Simulation summary

Ca2MgAg4Al3 (#115) was studied in PBEsol, where its formation enthalpy equals -0.25 eV per atom.